DFT results

1. W₂Nb intermetallic (space group Cmcm, orthorhombic), (100) plane strained biaxially by +2.4%: r²SCAN density of states within about 0.2 eV of the Fermi level 0.453 states/eV per atom, energy relative to the unstrained cell 28.75 meV/atom, mean in-plane stress, positive in tension 11.07 GPa